First-principles data

AlN (P63mc), ordered alloy with Ge on 1 of 8 Al sites, wurtzite structure, neutral Al7GeN8 cell of symmetry P3m1, in tension along [0001], other stresses relaxed; DFT-r2SCAN (remark: run without spin, though a magnetic state lies lower at the highest stress); separation of the germanium–nitrogen neighbours most extended by the load at 0% applied tensile strain: 2.112 Å; separation of the germanium–nitrogen neighbours most extended by the load at 1% applied tensile strain: 2.151 Å; separation of the germanium–nitrogen neighbours most extended by the load at 2.5% applied tensile strain: 2.224 Å; separation of the germanium–nitrogen neighbours most extended by the load at 5% applied tensile strain: 2.377 Å; separation of the germanium–nitrogen neighbours most extended by the load at 7.5% applied tensile strain: 2.538 Å; separation of the germanium–nitrogen neighbours most extended by the load at 10% applied tensile strain: 2.692 Å